Computed values

crystal, symmetry, case, functional, remark, result, experimental value
Hg₁₅Cd₁₆IrO₁₆Se₁₆, P1, -, DFT-r2SCAN, -, shear modulus 12 GPa; Young's modulus 35 GPa, -
InGaBr₃, P2₁/c, -, r2SCAN+rVV10, -, bulk modulus 14 GPa, -
Pd₂InSe₃, P-3m1, -, DFT-r2SCAN, -, volume 21.2 Å³ per atom, -
Ti₂InN, P6₃/mmc, dilute Pt impurity, DFT-r2SCAN, -, heat of solution of Pt -1.71 eV; heat of solution of Pt at saturation 0.00 eV; change of volume by one atom of Pt -4.1 Å³, -
Al₃Si, Pm-3m, "(311) surface plane, slab: large", DFT-r2SCAN, -, adsorption energy of F by r2SCAN -1.911 eV, -
Hf₄C₃As, P6₃/mmc, (0001) surface plane, DFT-r2SCAN, -, surface energy 1.94 J/m², -
CaAlO(BO₃), Ccc2, -, DD-RSH-CAM, -, calculated band gap by DD-RSH-CAM 9.27 eV, -
α-PbO2-type ZnF₂, -, (010) surface plane, r2SCAN+rVV10, -, surface energy 0.79 J/m², -
Co₂Si, P-62m, -, DFT-r2SCAN, -, calculated band gap 0.00 eV, "Co2Si (Pnma): band gap = 0 eV (metallic, no gap)"
LiAcBi, P4/nmm, (001) surface plane, DFT-r2SCAN, "on (001), next to Ac", barrier to splitting gaseous CH4 in r2SCAN 0.903 eV; barrier to splitting adsorbed CH4 in r2SCAN 1.01 eV; transition-state energy for splitting CH4 in r2SCAN 0.90 eV; energy of CH4's fragments side by side in r2SCAN -0.76 eV, -
Hf₃Al₄C₆, R-3m, (0001) surface plane, DFT-r2SCAN, -, surface energy 1.17 J/m², -
wurtz-kesterite Ag₂ZnSiS₄, -, -, DFT-HSE06, -, calculated least direct gap 3.07 eV; calculated band gap with spin-orbit coupling 2.95 eV, "band gap = 3.28 eV (monoclinic, direct)"
Ba₂GeSi₃O₁₀, P2₁, -, r2SCAN+rVV10, -, shear modulus 34 GPa; Young's modulus 85 GPa, -
Y₃WO₇, Cmcm, -, r2SCAN+U, the magnetic order is undecided, net moment 0.09 μB per atom, -
ThRhSn, P-62m, -, DFT (LDA), -, energy of formation -0.94 eV per atom, -
monoclinic SrNb₂O₆, -, -, DFT-r2SCAN, -, energy of a vacancy of O in a face 5.68 eV, -